Computed values

Within DD-PBE0 on HSE06 geometries, a carbon interstitial defect (C(i)) in corundum (alumina) (charge +3, spin 1/2, about C1 symmetry, nucleus: O with 1 C at 1.37 Å and 3 Al at 1.95 to 2.24 Å, 1.37 Å from the atom with the most spin) (remark: a lower, rearranged state exists) is found to have an isotropic part of the ¹⁷O hyperfine tensor of -26.9 MHz, a ¹⁷O dipolar hyperfine coupling T (A∥ = a_iso + 2T) of -14.6 MHz, a ¹⁷O nuclear quadrupole coupling e²Qq/h of -7.94 MHz and a Voronoi spin population of the atom of 0.072 electrons.
Within PBEsol on HSE06 geometries, a vacancy–nitrogen defect pair (V(O)–N(O)) in orthorhombic HfO2 (hafnium oxide) (Pca21) (charge 0, spin 1/2, on the O site with 3 Hf at a mean 2.10 Å and the O site with 4 Hf at a mean 2.18 Å, about C1 symmetry, nucleus: O with 3 Hf at 2.06 to 2.15 Å, 2.1 Å from the atom with the most spin) (remark: the electron may be partly the host's own) is found to have an isotropic part of the ¹⁷O hyperfine tensor of -9.95 MHz, a ¹⁷O dipolar hyperfine coupling T (A∥ = a_iso + 2T) of -2.82 MHz, a ¹⁷O nuclear quadrupole coupling e²Qq/h of 0.96 MHz and a Voronoi spin population of the atom of 0.044 electrons.
Gallium-site rhenium (Re(Ga)) in monoclinic InGaZnO4 (IGZO) (P2/m) (Ga and Zn ordered in rows, charge +3, spin 1/2, about Cs symmetry, nucleus: O with 1 Re at 1.79 Å, 1 Ga at 2.07 Å and 1 Zn at 2.22 Å, 1.79 Å from the atom with the most spin, mean of 2 alike) was studied in PBEsol on HSE06 geometries, where its isotropic part of the ¹⁷O hyperfine tensor equals -2.41 MHz, its ¹⁷O dipolar hyperfine coupling T (A∥ = a_iso + 2T) equals -5.41 MHz, its ¹⁷O nuclear quadrupole coupling e²Qq/h equals 3.08 MHz and its Voronoi spin population of the atom equals 0.032 electrons.
Ga on Si's site next to N on O's site in α-quartz SiO2 (P3221) (charge -1, spin 1/2, about C1 symmetry, nucleus: O with 1 Si at 1.57 Å and 1 Ga at 1.81 Å, 2.96 Å from the atom with the most spin) was studied in HSE06, where its isotropic part of the ¹⁷O hyperfine tensor equals -6.73 MHz, its ¹⁷O dipolar hyperfine coupling T (A∥ = a_iso + 2T) equals -2.28 MHz, its ¹⁷O nuclear quadrupole coupling e²Qq/h equals -4.59 MHz, its asymmetry of the EFG tensor equals 0.45, its Voronoi spin population of the atom equals 0.012 electrons and its local s-channel spin population (PAW-sphere projection) equals 0.001 electrons.
Ge on Hf's site in HfZrO4 (Pc) (polar orthorhombic phase, Hf and Zr in alternate (001) planes, charge -1, spin 1/2, about C1 symmetry, nucleus: O with 1 Ge at 1.93 Å, 1 Hf at 2.07 Å and 1 Zr at 2.19 Å, 1.93 Å from the atom with the most spin) was studied in HSE06 (remark: this charge is never the stable one), where its isotropic part of the ¹⁷O hyperfine tensor equals -53.9 MHz, its ¹⁷O dipolar hyperfine coupling T (A∥ = a_iso + 2T) equals -11.7 MHz, its ¹⁷O nuclear quadrupole coupling e²Qq/h equals -3.76 MHz, its asymmetry of the EFG tensor equals 0.87, its Voronoi spin population of the atom equals 0.074 electrons and its local s-channel spin population (PAW-sphere projection) equals 0.006 electrons.
A missing germanium atom (V(Ge)) in alpha-quartz germanium dioxide (P3121) (charge -1, spin 1/2, about C1 symmetry, nucleus: O with 2 Ge at 1.73 to 1.91 Å, part of the defect, 3.87 Å from the atom with the most spin) was studied in r²SCAN on HSE06 geometries (remark: this charge is never the stable one; in a test radical the isotropic part was over 25% off the all-electron value), where its isotropic part of the ¹⁷O hyperfine tensor equals 0.03 MHz and its ¹⁷O dipolar hyperfine coupling T (A∥ = a_iso + 2T) equals -0.15 MHz.
Within PBEsol on HSE06 geometries, Si on Zr's site in monoclinic ZrO2 (P21/c) (charge -1, spin 1/2, about C1 symmetry, nucleus: O with 1 Si at 1.67 Å and 2 Zr at 2.12 to 2.20 Å, 1.67 Å from the atom with the most spin) is found to have an isotropic part of the ¹⁷O hyperfine tensor of -47.5 MHz, a ¹⁷O dipolar hyperfine coupling T (A∥ = a_iso + 2T) of -8.87 MHz, a ¹⁷O nuclear quadrupole coupling e²Qq/h of -2.62 MHz and a Voronoi spin population of the atom of 0.057 electrons.
Within HSE06, Ru on Zn's site in wurtzite ZnO (P63mc) (charge +3, spin 1/2, about Cs symmetry, nucleus: O with 4 Zn at 1.93 to 1.99 Å, 3.95 Å from the atom with the most spin, mean of 2 alike) is found to have an isotropic part of the ¹⁷O hyperfine tensor of -2.85 MHz, a ¹⁷O dipolar hyperfine coupling T (A∥ = a_iso + 2T) of -1.26 MHz, a ¹⁷O nuclear quadrupole coupling e²Qq/h of 0.40 MHz, an asymmetry of the EFG tensor of 0.87, a Voronoi spin population of the atom of 0.006 electrons and a PAW-sphere p spin population of the atom of 0.005 electrons.
Within HSE06, Na on In's site in bixbyite In2O3 (Ia-3) (charge -1, spin 1/2, on the In site with 6 O at a mean 2.18 Å, about C1 symmetry, nucleus: O with 3 In at 2.16 to 2.40 Å and 1 Na at 2.48 Å, with the most spin) (remark: this charge is never the stable one) is found to have an isotropic part of the ¹⁷O hyperfine tensor of -40.1 MHz, a ¹⁷O dipolar hyperfine coupling T (A∥ = a_iso + 2T) of -122 MHz, a ¹⁷O nuclear quadrupole coupling e²Qq/h of -14.1 MHz, an asymmetry of the EFG tensor of 0.23, a Voronoi spin population of the atom of 0.832 electrons and a local s-channel spin population (PAW-sphere projection) of 0.011 electrons.
Within HSE06, silicon-site phosphorus (P(Si)) in hafnon (hafnium silicate) (charge -2, spin 1/2, about C1 symmetry, nucleus: O with 1 P at 1.68 Å and 2 Hf at 2.09 to 2.19 Å, 1.68 Å from the atom with the most spin) (remark: this charge is never the stable one) is found to have an isotropic part of the ¹⁷O hyperfine tensor of -59.1 MHz, a ¹⁷O dipolar hyperfine coupling T (A∥ = a_iso + 2T) of -17.6 MHz, a ¹⁷O nuclear quadrupole coupling e²Qq/h of -3.10 MHz, an asymmetry of the EFG tensor of 0.59, a Voronoi spin population of the atom of 0.112 electrons and a local s-channel spin population (PAW-sphere projection) of 0.007 electrons.
Within PBEsol on HSE06 geometries, titanium-site copper (Cu(Ti)) in anatase titanium dioxide (charge 0, spin 3/2, about C2v symmetry, nucleus: O with 2 Ti at 1.92 Å and 1 Cu at 1.97 Å, 1.97 Å from the atom with the most spin) (remark: a lower, rearranged state exists) is found to have an isotropic part of the ¹⁷O hyperfine tensor of -14.2 MHz, a ¹⁷O dipolar hyperfine coupling T (A∥ = a_iso + 2T) of -9.61 MHz and a Voronoi spin population of the atom of 0.184 electrons.
Gallium-site cobalt (Co(Ga)) in β-gallium oxide (C2/m) (charge +1, spin 1/2, on the Ga site with 6 O at a mean 2.00 Å, about Cs symmetry, nucleus: O with 1 Co at 1.87 Å and 2 Ga at 1.87 to 1.99 Å, 1.87 Å from the atom with the most spin, mean of 2 alike) was studied in PBEsol on HSE06 geometries, where its isotropic part of the ¹⁷O hyperfine tensor equals -4.61 MHz, its ¹⁷O dipolar hyperfine coupling T (A∥ = a_iso + 2T) equals 6.09 MHz and its Voronoi spin population of the atom equals 0.042 electrons.